Pb2Sn2S3Te in Cm by DFT-r2SCAN → volume 28.1 Å^3/atom
BeMgSe₂ in P-4m2 by DFT-r2SCAN (remark: without LO-TO splitting) → highest phonon wavenumber at q = 0 (without LO–TO splitting) 507 1/cm